N12 run on lanthanum monophosphide (space group Pm-3m) finished: density of states within about 0.2 eV of the Fermi level = 0.422 states/eV per atom
vdW-DF-cx run on Bi2Na2O2SSe (space group Cmm2), Cmm2 configuration (remark: doubtful: it includes the strain energy of another functional's geometry) finished: energy of formation = -1.04 eV/atom